| compound | space group | case | method | remark | ionization energy [eV] |
|---|---|---|---|---|---|
| monoclinic HgZn3SSe3(010) | Cm, monoclinic | 6.0 Å thin film | DFT-HSE06 | - | 6.24 |
| orthorhombic BeCd2SeTe2(100) | Imm2, orthorhombic | 8.4 Å thin film | DFT-PBEsol | - | 5.22 |
| tetragonal Ba4Bi2O(100) | I4mm, tetragonal | 5.2 Å thin film | PBEsol+D3(BJ) | - | 1.57 |
| tetragonal BeCdSe2(110) | I-42d, tetragonal | 6.0 Å thin film | HLE16 | - | 7.21 |
| orthorhombic LaBrI2 | Cmcm, orthorhombic | free-standing 2D crystal, number of layers: 1 | DFT (LDA) | - | 6.40 |
| hexagonal Ca3STe2(10-10) | P63/mmc, hexagonal | 7.3 Å thin film | PBEsol+D3(BJ) | doubtful: the cells may differ in a second way, such as a distortion that only some of them made, so their differences needn't come from the stated change | 3.67 |
| monoclinic Cu2TiTe3 | P21/m, monoclinic | free-standing 2D crystal, 2 ML | HSE12s | - | 4.73 |
| orthorhombic Mg2ZnO3(010) | Cmmm, orthorhombic | 19.1 Å thin film | N12-SX | - | 4.96 |
| PtPdSe4 | C2/m | sheet, 1 layer | optB86b-vdW | - | 5.67 |
| MgAg2GeO4 | I-4 | (100) surface, 10.0 Å film | HSE12s | - | 7.25 |
| hexagonal nickel dioxide | P63mc, hexagonal | free-standing 2D crystal, 3 ML | r2SCAN+D3(BJ) | - | 8.50 |
| monoclinic Mg2HfO4(100) | C2/m, monoclinic | 21.1 Å thin film | DFT-PBEsol | - | 6.31 |
| Te2Se | - | neutral antisite selenium on the tellurium sublattice (SeTe) (3-fold site) in a sheet, 48-atom supercell | DFT-PBEsol | doubtful | 5.66 |
| monoclinic MgBe2Te3(010) | Cc, monoclinic | 18.9 Å thin film | PBEsol+D3(BJ) | - | 5.30 |
| orthorhombic K2AgVS4(010) | Fddd, orthorhombic | 12.8 Å thin film | DFT-r2SCAN | - | 4.98 |
| monoclinic In4GaAs3Sb2(010) | Cm, monoclinic | 4.4 Å thin film | DFT-r2SCAN | - | 5.20 |